When GeMgO2 [#6] is calculated with rev-vdW-DF2 (remark: doubtful), the hole effective mass (harmonic mean over directions) is 3.528 m_0.